Within DFT (LDA), wurtzite Al0.75Sc0.25N with Y on 16.7% of the cation sites ((0001) film at -3% biaxial strain, one quasi-random Al28Sc12Y8N48 cell, uniform polarization reversal through the layered hexagonal structure) (remark: the same calculation in r2SCAN+rVV10 missed its lab check; real films switch at far lower fields) is found to have an intrinsic coercive field from max. dE/dP along the path, forward switching of 45.5 MV/cm and an intrinsic coercive field from the maximum slope of the switching path, backward of 44.1 MV/cm. A C atom (bonded to O and 3 C) of intact adsorbed tBuOH on Ru(0001), with a quarter layer of O in hcp hollows (2×2) (coverage 0.99 per nm²) was studied in RPBE ΔSCF on r2SCAN+rVV10 geometries (remark: its lab check passed, but had no case like this; the hole is probably overscreened in this small cell), where its C 1s binding energy (referenced to the Fermi level, calibrated to one measured line) equals 286.62 eV. the gas-phase dissociative electron attachment e⁻ + TeMe(NCO) → Te(NCO)⁻ + CH3 was studied in r2SCAN-D4//ωB97X-D3(BJ) (remark: not checked against measurements), where its 0 K thermochemical threshold energy equals -0.28 eV. Ru at the Σ5 (210)[001] symmetric tilt grain boundary in fcc Cu (one solute atom per 0.86 nm²) was studied in DFT-r2SCAN (remark: only its sign was checked against measurements), where its free-surface minus interface segregation energy per solute atom (Rice-Wang, negative = embrittling), with the most stable site on either fracture surface equals -0.04 eV and its work of separation with solute minus that without, per area (solute at the most stable site of either fracture surface) equals -0.01 J/m^2. a rearranged form of bare monoclinic HfO2(001), after adsorbing 11.4 HCl per nm² (1.05 nm² cell) was studied in rev-vdW-DF2//r2SCAN+rVV10 (remark: a rebuilt layer, which a real surface needn't reach), where its surface-modification-induced change in vacuum level relative to the electrostatic potential at the slab center equals 0.25 eV. Within HSEsol, Li on Zn's site next to Zn on Ga's site in InGaZnO4 in P2/m (with its cations ordered, in its lowest form at each charge) (remark: not checked against measurements) is found to have a charge-state transition level (-1/0) referenced to the VBM of 0.74 eV, a pressure coefficient of ε(0/-1) − EV of -28 meV/GPa and a ∂(E_CBM − ε(0/-1))/∂P of 51 meV/GPa. The reaction Ni(OH)2* → Ni vacancy + Ni(OH)2(g) at a top Ni atom (originally bonded to 5 Cl) on NiCl2(10-14) surface (1.44 nm² cell) was studied in ωB97M-V//r2SCAN+rVV10 (remark: not checked against measurements), where its desorption energy of the volatile etch product equals 4.57 eV. Within ωB97M-V/SMD//B3LYP-D4, the aqueous cleavage of the Si-O bond of Si(OH)-O at a corner of the prism Si6O9, on the edge between its two triangles, whose other corners bear H (a cluster model of SiO2) by H3PO4 (3 further explicit waters, etchant at 1 mol/L, an alternative to the lowest path found, associative path) (remark: this method missed its lab check) is found to have an overall free-energy barrier ΔG‡ (25 °C, largest climb from the reactants or any earlier minimum) of 89.2 kJ/mol.